CsPO2N2H4 (P43212) by r²SCAN → rms displacement along one axis at 0 K (Cs) 0.049 Å, rms displacement along one axis at 0 K (P) 0.051 Å, rms displacement along one axis at 0 K (O) 0.072 Å, rms displacement along one axis at 0 K (N) 0.073 Å, rms displacement along one axis at 0 K (H) 0.138 Å